Simulation summary

## trigonal In₄N₂AsSb [P3m1]
DFT (PBEsol) results
mean atomic volume: 22 Å³/atom

## Lu2CCl2 [R-3m], at 3 GPa
rev-vdW-DF2 results
remark: doubtful
electron effective mass: 0.43 mₑ

## rhombohedral NaLiGe₂Cl₆ [R3]
DFT (PBEsol) results
lowest optical-branch frequency at the BZ center (negative for an imaginary mode): 48.93 cm-1
average electronic part of the relative permittivity: 3.583
orientationally averaged refractive index in the long-wavelength limit: 1.893
optical birefringence (extraordinary minus ordinary): -0.003

## tetragonal WFe₂Ni [P4/mmm], under biaxial strain of +1.6% in the (001) plane
PET-OMat-S (machine-learned potential) results
E_strained − E_unstrained: 4.338 meV/atom
average in-plane stress (σxx + σyy)/2 (tensile > 0): 3.366 GPa

## Ta3NbN4 [Imm2]
r2SCAN meta-GGA results
mean atomic volume: 11 Å³/atom

## rhombohedral PbZnTe₂ [R3m], under biaxial strain of -1% in the (0001) plane
optB88-vdW results
reciprocal of the direction-averaged inverse hole effective mass: 0.411 mₑ

## cubic MgTaCo₂ [Fm3̄m], using the MgTaRu₂ cell parameters
r2SCAN meta-GGA results
near-Fermi-level density of states (DOS, window half-width ≈ 0.2 eV): 0.496 states/eV per atom
average band velocity magnitude at EF: 3.580 10⁵ m/s
electron spin polarization in an energy window around EF: 36.27 %
Voigt–Reuss–Hill shear modulus: 73.45 GPa
Young's modulus (Voigt–Reuss–Hill average): 176.2 GPa
C11: 187.1 GPa

## rhombohedral CdGaSbTe [R3m]
HSE03 results
calculated minimum direct band gap: 0.440 eV

## Ta2CrFeRu2 [C2/m]
MS-B86bl results
remark: doubtful
near-Fermi-level density of states (DOS, window half-width ≈ 0.2 eV): 0.936 states/eV per atom
electron spin polarization in an energy window around EF: -10.03 %
maximum local spin moment: 2.089 Bohr magnetons

## Fe3B [I-42m], -2.4% biaxial strain in the (100) plane
DFT (PBEsol) results
cell length c: 4.045 Å
ρ_calc: 8.259 g/cm3
average nearest-neighbour interatomic distance: 2.091 Å
smallest first-neighbour distance of iron: 2.079 Å
maximum distance from Fe to its first-shell neighbors: 2.812 Å
out-of-plane strain ε⊥ for the (100) orientation: 2.268 %
experiment: unstrained Fe3B (tetragonal, I-4): density 7.3 g/cm³

## tetragonal Ta₂In [I4/mmm]
PBEsol+SOC results
near-Fermi-level density of states (DOS, window half-width ≈ 0.2 eV): 0.762 states/eV per atom
average band velocity magnitude at EF: 3.594 10⁵ m/s

## trigonal VTi₂Si₂C₅ [P3m1]
DFT (PBEsol) results
mean atomic volume: 12 Å³/atom

## tetragonal CaSc₂Pt₃ [P4/mmm], uniaxial strain ε = -3% along [001]
MACE-MPA-0 (machine-learned potential) results
mean atomic volume: 19 Å³/atom

## rhombohedral cadmium metastannate [R3̄c], under biaxial strain of +2% in the (0001) plane
LAK results
median optical transition energy E_med: 8.617 eV

## MnPt3Ni12 [P4/mmm], on the lattice of MnCo3Ni12
DFT (PBEsol) results
near-Fermi-level density of states (DOS, window half-width ≈ 0.4 eV): 1.433 states/eV per atom
electron spin polarization in an energy window around EF: -23.16 %
maximum local spin moment: 2.718 Bohr magnetons

## orthorhombic Sr₃NbN₃ [Cmcm]
DFT (PBEsol) results
ρ_calc: 4.806 g/cm3
average nearest-neighbour interatomic distance: 2.231 Å
cell length a: 9.065 Å
lattice parameter b: 11.10 Å
cell length c: 5.463 Å
average Sr-site bond length (first coordination sphere): 2.699 Å